First-principles data

Within HSEsol+SOC, C14H4Te12 (P-1) is found to have a computed band gap of 0.88 eV.
HfMo2TiO8 (hafnium molybdenum titanium oxide) (P2/m) was studied in HSE, where its computed band gap equals 0.00 eV.
Within HSE12, AgCNSe (Pnnm) (-2.4% equibiaxial strain in (010)) is found to have a computed band gap of 3.51 eV.
ScGaAl2O6 (scandium gallium aluminum oxide) (P-3m1) was studied in GGA-PBEsol, where its computed band gap equals 3.37 eV.
Within r²SCAN, Mg2GaBiO6 (magnesium gallium bismuth oxide) (R3) is found to have a computed band gap of 1.78 eV.
Within GW (G0W0 from HSE06), ordered SnSe0.5Te0.5 (Pmn21) (+2.4% uniaxial strain parallel to [100]) is found to have a computed band gap of 0.86 eV.
Within LC-ωPBE, Sr3AsClBr2 (P4/mmm) is found to have a computed band gap of 7.10 eV.
MnCu4Al5 intermetallic (P4/mmm) (-0.75% equibiaxial strain in (100)) was studied in PBEsol+DMFT, where its computed band gap equals 0.00 eV.
Within r²SCAN, PdCu4Mg3Zn intermetallic (Fmm2) is found to have a computed band gap of 0.00 eV.
Ba2Ir2Al7In intermetallic (P2/m) was studied in r²SCAN, where its computed band gap equals 0.00 eV.
CoPtPd2Si5 (cobalt platinum palladium silicide) (P3m1) (-3% uniaxial strain parallel to [0001]) was studied in r²SCAN, where its computed band gap equals 0.00 eV.
Within PBEsol+SOC, Fe3CoSi4 (iron cobalt silicide) (R3) is found to have a computed band gap of 0.00 eV.
WPt2Co intermetallic (Cmcm) (constrained to the WRh2Co lattice) was studied in HSE, where its computed band gap equals 0.00 eV.
Within WC+SOC, HfIr (P4/mmm) is found to have a computed band gap of 0.00 eV.
Within HSE, ordered Sr0.75Ca0.25O3 (C2) is found to have a computed band gap of 4.53 eV.
Within WC, FeCo2Ga3 intermetallic (P4/mmm) (+3% equibiaxial strain in (001)) is found to have a computed band gap of 0.00 eV.
CdMgZn3O5 (cadmium magnesium zinc oxide) (P1) (+2.4% uniaxial strain parallel to [010]) was studied in HLE16, where its computed band gap equals 2.79 eV.
MgGa2SnN4 (magnesium gallium tin nitride) (Pmm2) (-3.6% [010] uniaxial strain, lateral dimensions fixed) was studied in GLLB-SC, where its computed band gap equals 1.96 eV.
Within SCAN+rVV10, C7H7FN2S (P-1) (2 GPa) is found to have a computed band gap of 3.41 eV.
Within DFT-LDA, Al2Ga6Se5S3 (P3m1) (under biaxial strain of +3% in the (0001) plane, other dimensions fixed) is found to have a computed band gap of 0.73 eV.
ScBiS3 (scandium bismuth sulfide) (R3c) (under biaxial strain of +2% in the (0001) plane, other dimensions fixed) was studied in GGA-PBEsol, where its computed band gap equals 1.60 eV.
Within HSE, CrGa3 intermetallic (I4/mmm) (constrained to the CrAl3 lattice) is found to have a computed band gap of 0.00 eV.
Within HSE, ordered Cs0.75Na0.25Se (Immm) is found to have a computed band gap of 1.55 eV.
Cu2MnTiS4 (copper manganese titanium sulfide) (Fmm2) (constrained to the Cu2MnZrS4 lattice) was studied in HISS, where its computed band gap equals 2.47 eV.